Zr5CuIn3 in P-62m
functional: r2SCAN
density: 7.43 g/cm3
formation energy with respect to competing phases: 36 meV per atom
E$_{coh}$: 4.73 eV per atom
density of states at the Fermi level: 0.82 per eV per atom

chalcopyrite CuGaSe2 in I-42d
functional: HSE06
enthalpy of formation: -0.6 eV per atom
measured: formation enthalpy -316.6 kJ/mol

NiTeO$_{4}$ in #14, temperature: 750
functional: r2SCAN
Γ$_{4ph}$/Γ$_{total}$ of heat-carrying phonons at 750 K (r2SCAN, BTE): 9.6 %
mean free path above which phonons carry half of the heat at 750 K (Boltzmann transport, r²SCAN): 17.2 nm

In2Te2S in Cc, (130) surface
functional: r²SCAN+rVV10
surface formation energy: 0.5 J/m2

CaIn$_{2}$ in #194
functional: r2SCAN
enthalpy of formation: -0.6 eV per atom

Dy$_{3}$Cu$_{3}$Sb$_{4}$ (310) surface in #220
functional: r2SCAN
surface formation energy: 1.1 J/m2

Y$_{2}$CuAl$_{3}$ in #166
functional: r2SCAN
net spin moment: 0.0 μ_B/atom

Co$_{2}$ZnGa in #139
functional: r²SCAN+DMFT at 600 K with a fixed double counting
relative change in resistivity for a tenfold reduction in the assumed scattering rate: 85 %

TbHoFe$_{4}$ in #216
functional: r2SCAN
remark: 4f moments left out
net spin moment: 1.3 μ_B/atom

Ac3Zn8 in Immm
functional: r2SCAN
average volume per atom: 23 A^3/atom

TmGaO$_{3}$ in #185
functional: r2SCAN
largest principal value of the r2SCAN BTE lattice thermal conductivity tensor at 300 K: 17.66 W/m-K
r2SCAN isotope effect P = (κ$_{pure}$ − κ$_{nat}$)/κ$_{nat}$ on the lattice thermal conductivity at 300 K: 0.72 %

C (carbon) in #71
functional: phonons at Γ and the response to a field (r²SCAN+rVV10)
static dielectric constant used in AMSET: 5.4
effective polar phonon frequency in energy units: 81 meV

TaNbW in #42
functional: Eliashberg theory (on r²SCAN's linear response, with PBEsol's spin-orbit correction)
γ (r2SCAN, with SOC correction if any): 10.54 mJ/(mol K²)
r2SCAN superconducting critical temperature from the anisotropic Eliashberg equations with any spin–orbit coupling (SOC) correction applied: 2.9 K
electron-phonon coupling strength from r²SCAN with any correction for spin-orbit interaction: 0.61
r2SCAN-based isotropic Migdal–Eliashberg critical temperature corrected for spin-orbit interaction where applicable: 2.6 K
relative spread of the superconducting gap over the Fermi surface (r2SCAN, with any SOC correction): 48 %
clean-limit λ$_{L}$ (r2SCAN, SOC-corrected where applicable): 34 nm

Ag$_{2}$CdSiTe$_{4}$ in #82, temperature: 300
functional: Boltzmann equation in r²SCAN+rVV10
Tr(κ$_{L}$)/3 at 300 K from DFT (r2SCAN) and the Boltzmann transport equation: 0.77 W/m-K
lattice thermal conductivity along the least conductive direction at 300 K (BTE, r2SCAN): 0.72 W/m-K
anisotropy factor κ$_{lat}$(max)/κ$_{lat}$(min) at T = 300 K from the BTE with the r2SCAN meta-GGA: 1.10
average relative linewidth ⟨Γ/ω⟩ at 300 K from the r2SCAN phonon Boltzmann equation: 5.28 %
relative coherence contribution to the lattice thermal conductivity at 300 K (BTE, r2SCAN): 13.09 %

Ni$_{4}$Sb$_{3}$Te$_{5}$ in #146
functional: r2SCAN
net spin moment: 0.0 μ_B/atom

EuY2O4 in Pnma, temperature: 300, grain: 20
functional: Boltzmann equation in PET-OMat, on a structure that the potential relaxed and DFT didn't
κ$_{C}$/(κ$_{P}$ + κ$_{C}$) at 300 K (phonon BTE, ML potential): 13.81 %
four-phonon scattering fraction for heat-carrying phonons at 300 K (BTE, MLIP): 10.8 %
Λ$_{50}$ at 300 K (phonon BTE, MLIP): 8.1 nm
MLIP lattice thermal conductivity in the a direction at 300 K from the phonon BTE: 1.79 W/m-K
MLIP-BTE κ$_{l}$ ∥ b at 300 K: 5.06 W/m-K
lattice thermal conductivity along the c axis at 300 K (BTE, MLIP): 1.94 W/m-K